| Formula | Space group | System | Method | Result |
|---|---|---|---|---|
| Ag$_2$CO$_3$ | P$\bar{1}$ | - | GGA-PBE | directionally averaged hole effective mass (harmonic mean) 1.775 mₑ |
| HfSn$_2$O$_6$ | I4/mmm | - | GGA-PBEsol | bulk elastic modulus 228 GPa |
| MoReS$_4$ | P$\bar{6}$m2 | at 4 GPa | PBE+D3(BJ) | density of states within about 0.2 eV of the Fermi energy 0.481 states/eV per atom |
| TiRuO$_4$ | Pmn2$_1$ | -2.25% uniaxial strain along [001] | MACE-MPA-0 (machine-learned potential) | strain energy 1.775 meV atom⁻¹; uniaxial stress (tension positive) -2.137 GPa |
| NaCa$_2$LaTi$_4$O$_{12}$ | P$\bar{4}$2m | +0.8% biaxial strain in the (100) plane | GGA-PBE | atomic volume 11.7 Å³/atom |
| Al$_4$As$_3$Sb | Cm | - | PET-OMAD-S (machine-learned potential) | G$_{VRH}$ 34.03 GPa; polycrystalline Young's modulus (Hill) 86.33 GPa |
| Ge$_3$Si$_3$N$_8$ | P$\bar{6}$ | - | GGA-PBEsol | E$_f$ -0.72 eV per atom |
| MoNbN$_2$ | P$\bar{6}$m2 | - | PW91 | density of states within about 0.2 eV of the Fermi energy 0.472 states/eV per atom; Fermi-surface average of v$_F$ 3.827 10⁵ m/s |